[EAM (force field)] orthorhombic Au3Ag4 (space group Immm, orthorhombic): B_0 = 129 GPa
[r²SCAN] damiaoite (PtIn2), iron at the indium position, 1 out of 16 (remark: doubtful): net spin magnetization integrated over the cell = 2.911 μB
[r²SCAN] cubic MgLaZnIn (space group F-43m, cubic), mercury at the zinc position, 1 out of 8: lattice constant a = 7.341 Å
[HSE] TiRu2Si, (110) film, thickness: approx. 15 Å: near-Fermi-level density of states (DOS, window half-width ≈ 0.2 eV) = 0.197 states/eV per atom
[HSE] trigonal InAlPSb (space group P3m1, trigonal): theoretical band gap = 0.46 eV
[rVV10] CoC4N2H8O4 (space group C2/m), sheet, 2 layers (remark: doubtful: two programs disagree under rVV10): energy of cleavage = 0.51 J/m²
[BEEF-vdW] C40 TiSi2 (space group P6222), Ta substituting for Ti, 16.7% Ta: near-Fermi-level density of states (DOS, window half-width ≈ 0.4 eV) = 0.374 states/eV per atom
[HSE] orthorhombic Fe5Pt2PdNi2 (space group Pmmm, orthorhombic), (110) surface plane, film 8.5 angstroms in thickness: electron work function = 4.63 eV
[PET-OMat-S+D3(BJ) (machine-learned potential)] cubic perovskite CsCaH3: speed of sound (longitudinal, polycrystalline) = 4.186 km/s, transverse wave speed c_T in a polycrystalline solid = 2.638 km/s, Debye temperature Θ_D from the average sound velocity = 323.9 K
[r²SCAN] trigonal SnGe5 (space group P3m1, trigonal), bismuth at the tin position (site 1 of 2), 1 out of 8: lattice constant a = 4.127 Å, unit-cell parameter c = 20.41 Å, mean distance between the dopant and its 4 nearest neighbours = 2.723 Å, relative change in volume per atom = 0.960 %
[HSE] tetragonal W4Mo (space group I4/m, tetragonal), (100) surface plane, film 7.0 angstroms in thickness: theoretical band gap = 0.00 eV
[r²SCAN] Pb6Se5Te (space group C2/m), neutral Se-on-Pb antisite (site 1 of 2), 36-atom cell: mean outward displacement of first-shell atoms from the defect site = 0.053 Å, maximum displacement of a host atom from its unrelaxed position = 0.371 Å